Within LDA+SOC, Cd substituting for Ti in C15 TiCo2 (Fd-3m) (1 in 8) is found to have a density of states within about 0.4 eV of the Fermi energy of 1.423 states/eV per atom.
A phosphorus-on-nitrogen substitution in H-phase AlTi2N (1/8 substitution) was studied in DFT-LDA (remark: doubtful: it includes the strain energy of another functional's geometry), where its substitutional energy equals 4.17 eV.
Within PET-MAD-S 1.6 (machine-learned potential), the (100) facet of Zn2Rh2Y (P4/mbm) (thickness t = 7.2 Å) is found to have a surface energy γ of 1.75 J/m².
Within HSE, S substituting for O (site 3 of 3) in Ta2O5 (Cmmm) (1 in 30) is found to have a substitutional energy of 4.15 eV.
BiLa2S (R-3m) was studied in HISS, where its density of states within about 0.4 eV of the Fermi energy equals 0.364 states/eV per atom.
Within HISS, Sc2SbTe (R-3m) is found to have a density of states within about 0.4 eV of the Fermi energy of 0.410 states/eV per atom.
Within rVV10, SnVS4 (C2/m) is found to have an average layer spacing d_avg of 5.636 Å.
Within r²SCAN, a neutral missing indium atom (site 3 of 3) in In5Sc3 (Cmmm) (32-atom supercell) is found to have a density of states within about 0.4 eV of the Fermi energy of 0.611 states/eV per atom.